When cubic zinc monoselenide (-1% uniaxial deformation along [111]) is calculated with DFT (PBEsol), the unit cell dimension a is 5.629 Å, the theoretical density is 5.377 g/cm³, the average nearest-neighbor distance is 2.432 Å, the minimum distance from Se to its nearest neighbors is 2.432 Å, the longest Se bond length in the first coordination shell is 2.439 Å and the average lateral strain is 0.253 %. In the lab, unstrained ZnSe (F-43m) shows a = 5.67 Å (298 K). In the lab, unstrained ZnSe (cubic, F-43m) shows a density of 5.26 g/cm³.